Simulation summary

Formula & System & Functional & Remark & Net s spin on the atom (in its PAW sphere) [electrons] & Net p spin on the atom (in its PAW sphere) [electrons] & Net d spin on the atom (in its PAW sphere) [electrons] \\
\hline
a-InGaZnO$_4$ cooled at a rate of 3 × 10¹² K/s & Ga atom (neighbours O at 1.84, 1.89 and 1.89 Å; nearest metal Zn at 2.95 Å; 1.84 Å from the defect) with the most spin in its sphere at an O vacancy (charge +1; the missing O was bonded to 1 Ga and 2 Zn; nearest metals Ga at 1.8 Å, Zn at 2.1 Å, Zn at 2.1 Å, Zn at 3.2 Å and Zn at 3.5 Å) & HSE06 on r2SCAN geometries & a learned potential made the glass; this form is never the stable one in HSE06 & 0.121 & 0.123 & 0.004 \\
amorphous In-Ga-Zn oxide (In:Ga:Zn = 2:1:2) & In atom (neighbours O at 2.08, 2.08, 2.10 and 2.11 Å; nearest metal Zn at 3.23 Å; 4.71 Å from the defect) at an O vacancy (charge +1; the missing O was bonded to 1 In, 1 Ga and 1 Zn; nearest metals Ga at 1.7 Å, Zn at 1.9 Å, In at 2.1 Å, Zn at 3.3 Å and In at 3.4 Å) & LAK on r2SCAN geometries & a learned potential made the glass; this form is never the stable one in HSE06 & 0.004 & 0.003 & 0.001 \\
amorphous Ga-Zn mixed oxide with a molar Ga-to-Zn ratio of 1:1 & Zn atom (neighbours O at 1.89, 1.93 and 1.97 Å; nearest metal Ga at 2.77 Å; 3.61 Å from the defect) at an O vacancy holding one H (charge 0; as H on metal; the missing O was bonded to 1 Ga and 3 Zn; nearest metals Zn at 2.0 Å, Zn at 2.0 Å, Ga at 2.0 Å, Zn at 2.1 Å and Zn at 3.6 Å) & DFT (r2SCAN) & a learned potential made the glass; this form is never the stable one in HSE06 & 0.035 & 0.047 & 0.016 \\
non-crystalline In–Ga–Zn oxide with [In]:[Ga]:[Zn] = 3:2:1 & In atom (neighbours O at 2.14, 2.14, 2.19, 2.19, 2.25 and 2.29 Å; nearest metal Ga at 3.20 Å; 4.66 Å from the defect) at an O vacancy (charge +1; the missing O was bonded to 1 In and 2 Ga; nearest metals Ga at 1.8 Å, Ga at 2.1 Å, In at 2.6 Å, Ga at 3.3 Å and Zn at 3.6 Å) & LAK on r2SCAN geometries & a learned potential made the glass; it may ionize in a larger cell; this form is never the stable one in HSE06 & 0.004 & 0.001 & 0.000 \\
non-crystalline In–Ga–Zn oxide with [In]:[Ga]:[Zn] = 1:3:2 & In atom (neighbours O at 2.08, 2.09, 2.16, 2.18 and 2.45 Å; nearest metal Ga at 3.08 Å; 5.64 Å from the defect) at an O vacancy (charge +1; the missing O was bonded to 1 In, 1 Ga and 1 Zn; nearest metals In at 2.3 Å, Zn at 2.3 Å, Ga at 2.6 Å, Zn at 3.2 Å and Ga at 3.6 Å) & LAK on r2SCAN geometries & a learned potential made the glass; it may ionize in a larger cell; this form is never the stable one in HSE06 & 0.004 & 0.000 & 0.000 \\
amorphous Ga$_2$O$_3$ (a-Ga$_2$O$_3$) & Ga atom (neighbours O at 1.91, 1.91, 1.93 and 2.00 Å; nearest metal Ga at 2.92 Å; 1.89 Å from the defect) with the most spin in its sphere at an O vacancy (charge +1; the missing O was bonded to 3 Ga; nearest metals Ga at 1.7 Å, Ga at 1.9 Å, Ga at 2.4 Å, Ga at 3.3 Å and Ga at 3.6 Å) & HSE06 on r2SCAN geometries & a learned potential made the glass; this form is never the stable one in HSE06 & 0.058 & 0.054 & 0.011 \\